Calculated properties

Within r2SCAN+rVV10, monoclinic barium lanthanum yttrium selenide Ba₂LaYSe₄ in P2/m is found to have an interband ε2 (3 eV) of 0.35 and an interband ε2 (5 eV) of 6.0. Within r2SCAN meta-GGA, cubic V₄Al₄₁ intermetallic in F-43m is found to have an interband ε2 (0.5 eV) of 91, an interband ε2 (0.75 eV) of 86, an interband ε2 (1 eV) of 91, an interband ε2 (1.25 eV) of 79, an interband ε2 (1.5 eV) of 60 and an interband ε2 (2 eV) of 44. Within r2SCAN meta-GGA, monoclinic Ca₃Cu₄Ga₂ intermetallic in C2/m is found to have an interband ε2 (0.5 eV) of 81, an interband ε2 (0.75 eV) of 65, an interband ε2 (1 eV) of 40, an interband ε2 (1.25 eV) of 25, an interband ε2 (1.5 eV) of 16 and an interband ε2 (2 eV) of 10. Within r2SCAN meta-GGA, cubic nickel aluminum boride Ni₆Al₂B in Fm-3m is found to have an interband ε2 (3 eV) of 8.4 and an interband ε2 (5 eV) of 7.0. Within r2SCAN meta-GGA, cubic UCo₄Sn intermetallic in F-43m is found to have an interband ε2 (0.5 eV) of 31, an interband ε2 (0.75 eV) of 42, an interband ε2 (1 eV) of 42, an interband ε2 (1.25 eV) of 41, an interband ε2 (1.5 eV) of 39 and an interband ε2 (2 eV) of 31. Within r2SCAN meta-GGA, orthorhombic palladium indium oxide Pd₃InO₆ in Cmmm is found to have an interband ε2 (3 eV) of 9.3 and an interband ε2 (5 eV) of 6.1. orthorhombic ordered Hf₁.₅Zr₀.₅Ni in Fmm2 was studied in r2SCAN meta-GGA, where its interband ε2 (3 eV) equals 12 and its interband ε2 (5 eV) equals 6.4. Within r2SCAN meta-GGA, Zr2CrIr2CuAl2 in P-4m2 is found to have an interband ε2 (3 eV) of 17 and an interband ε2 (5 eV) of 13. LaRuRh2Ga4 in R-3m was studied in r2SCAN meta-GGA, where its interband ε2 (3 eV) equals 12 and its interband ε2 (5 eV) equals 8.0. Within r2SCAN meta-GGA, hexagonal CaRh₃Ga₂ intermetallic in P6/mmm is found to have an interband ε2 (0.5 eV) of 27, an interband ε2 (0.75 eV) of 47, an interband ε2 (1 eV) of 54, an interband ε2 (1.25 eV) of 34, an interband ε2 (1.5 eV) of 18 and an interband ε2 (2 eV) of 13. Within r2SCAN meta-GGA, tetragonal MgPd₂Al₂ intermetallic in P4/mbm is found to have an interband ε2 (3 eV) of 12 and an interband ε2 (5 eV) of 4.8. CeAs in Fm-3m was studied in r2SCAN+rVV10, where its interband ε2 (3 eV) equals 10 and its interband ε2 (5 eV) equals 8.4. Within r2SCAN meta-GGA, hexagonal Fe₃GaSn₂ intermetallic in P6/mmm is found to have an interband ε2 (0.5 eV) of 40, an interband ε2 (0.75 eV) of 33, an interband ε2 (1 eV) of 23, an interband ε2 (1.25 eV) of 22, an interband ε2 (1.5 eV) of 21 and an interband ε2 (2 eV) of 23. orthorhombic copper palladium sulfide Cu₅PdS₄ in Pmmn was studied in r2SCAN meta-GGA, where its interband ε2 (3 eV) equals 4.8 and its interband ε2 (5 eV) equals 8.3. Within r2SCAN meta-GGA, tetragonal HfTi₂Ni₉ intermetallic in P4/mmm is found to have an interband ε2 (3 eV) of 25 and an interband ε2 (5 eV) of 7.2. Within r2SCAN meta-GGA, hexagonal CaAu₂ intermetallic in P6₃/mmc is found to have an interband ε2 (0.5 eV) of 11, an interband ε2 (0.75 eV) of 7.6, an interband ε2 (1 eV) of 16, an interband ε2 (1.25 eV) of 7.5, an interband ε2 (1.5 eV) of 7.6 and an interband ε2 (2 eV) of 13. Within r2SCAN meta-GGA, Y2NiAs in Amm2 is found to have an interband ε2 (3 eV) of 8.8 and an interband ε2 (5 eV) of 9.0. rhombohedral silver tin telluride AgSnTe₂ in R-3m was studied in r2SCAN+rVV10, where its interband ε2 (0.5 eV) equals 2.3, its interband ε2 (0.75 eV) equals 2.3, its interband ε2 (1 eV) equals 3.1, its interband ε2 (1.25 eV) equals 7.6, its interband ε2 (1.5 eV) equals 27 and its interband ε2 (2 eV) equals 12. Within r2SCAN+rVV10, monoclinic calcium lanthanum yttrium telluride Ca₃LaY₂Te₆ in C2/m is found to have an interband ε2 (0.5 eV) of 1.0, an interband ε2 (0.75 eV) of 4.6, an interband ε2 (1 eV) of 3.9, an interband ε2 (1.25 eV) of 1.7, an interband ε2 (1.5 eV) of 1.6 and an interband ε2 (2 eV) of 1.7. Within r2SCAN meta-GGA, cubic ordered Ta₀.₅Nb₀.₅Mn in Fm-3m is found to have an interband ε2 (0.5 eV) of 1.6, an interband ε2 (0.75 eV) of 1.8, an interband ε2 (1 eV) of 10, an interband ε2 (1.25 eV) of 22, an interband ε2 (1.5 eV) of 32 and an interband ε2 (2 eV) of 40. cubic AgAu₄Bi intermetallic in F-43m was studied in r2SCAN meta-GGA, where its interband ε2 (3 eV) equals 14 and its interband ε2 (5 eV) equals 6.1. CsCl-type LiTl was studied in r2SCAN meta-GGA, where its interband ε2 (0.5 eV) equals 32, its interband ε2 (0.75 eV) equals 46, its interband ε2 (1 eV) equals 46, its interband ε2 (1.25 eV) equals 16, its interband ε2 (1.5 eV) equals 7.9 and its interband ε2 (2 eV) equals 3.0. Within r2SCAN meta-GGA, trigonal strontium scandium titanium oxide Sr₃ScTi₂O₉ in P-3m1 is found to have an interband ε2 (3 eV) of 0.08 and an interband ε2 (5 eV) of 5.3. tetragonal W₃RuIr₂ intermetallic in P4/mmm was studied in r2SCAN meta-GGA, where its interband ε2 (0.5 eV) equals 60, its interband ε2 (0.75 eV) equals 24, its interband ε2 (1 eV) equals 20, its interband ε2 (1.25 eV) equals 26, its interband ε2 (1.5 eV) equals 33 and its interband ε2 (2 eV) equals 26.